Simulation summary

anti-Ruddlesden-Popper Ca4Sb2O [I4/mmm] was studied in GGA-PBEsol, where its directional harmonic mean hole mass ⟨1/mh*⟩⁻¹ equals 0.253 mₑ.
Within GGA-PBEsol, C2 Hf1 Si1 [P63mc] is found to have a directional harmonic mean hole mass ⟨1/mh*⟩⁻¹ of 0.479 mₑ.
ordered In0.5Al0.5N [Cm] was studied in PBE+D3, where its directional harmonic mean hole mass ⟨1/mh*⟩⁻¹ equals 0.476 mₑ.
A sheet of ZnHgBr4 (+3.6% biaxial strain in its plane) was studied in LDA, where its directional harmonic mean hole mass ⟨1/mh*⟩⁻¹ equals 0.931 mₑ.
Within mBJ, As1 Ga1 P1 Tl1 [Pmm2] (remark: doubtful: the gap is so narrow that the bands may be inverted) is found to have a directional harmonic mean hole mass ⟨1/mh*⟩⁻¹ of 0.060 mₑ.
NiSnNb2O8 [C2/m] was studied in GGA-PBE (remark: doubtful), where its directional harmonic mean hole mass ⟨1/mh*⟩⁻¹ equals 7.779 mₑ.
Within PW91, CuAu-ordered GaAs0.5P0.5 [P-4m2] ((001) biaxial strain, ε∥ = -4.5%, ε⊥ = 0) is found to have a directional harmonic mean hole mass ⟨1/mh*⟩⁻¹ of 0.167 mₑ, a strain energy of 50.46 meV per atom and a ⟨σ∥⟩ (tension positive) of -8.937 GPa.
Within r²SCAN, In2 N7 Sc5 [R-3m] (+2.25% isotropic strain within the (0001) plane) is found to have a directional harmonic mean hole mass ⟨1/mh*⟩⁻¹ of 0.587 mₑ.
Bi2 Ga1 O6 Sc1 [R3] was studied in GGA-PBEsol (remark: doubtful), where its directional harmonic mean hole mass ⟨1/mh*⟩⁻¹ equals 4.342 mₑ.
Within GGA-PBEsol, ordered AlP0.5As0.5 [R3m] is found to have a directional harmonic mean hole mass ⟨1/mh*⟩⁻¹ of 0.287 mₑ.
Ba1 Ca1 O6 Ti2 [P4/mmm] (+1.8% [110]/[001] shear strain) was studied in RPBE (remark: doubtful), where its directional harmonic mean hole mass ⟨1/mh*⟩⁻¹ equals 1.216 mₑ.
O3 Sr1 Ti1 [R3m] was studied in GGA-PBEsol (remark: doubtful), where its directional harmonic mean hole mass ⟨1/mh*⟩⁻¹ equals 1.121 mₑ.
Hg4 S1 Se1 Te2 [Cm] was studied in r²SCAN, where its directional harmonic mean hole mass ⟨1/mh*⟩⁻¹ equals 1.199 mₑ.
Within r²SCAN, Ga3AlO6 [R3] (+1.6% biaxial strain in the (0001) plane) is found to have a directional harmonic mean hole mass ⟨1/mh*⟩⁻¹ of 1.708 mₑ and a ⟨σ∥⟩ (tension positive) of 8.201 GPa.
O8 Si3 Ti1 [P3] (at 1.5 GPa) was studied in GGA-PBEsol, where its directional harmonic mean hole mass ⟨1/mh*⟩⁻¹ equals 1.911 mₑ.
Within r²SCAN, Cr2 K3 Li1 O8 [P-3m1] (remark: doubtful) is found to have a directional harmonic mean hole mass ⟨1/mh*⟩⁻¹ of 2.712 mₑ.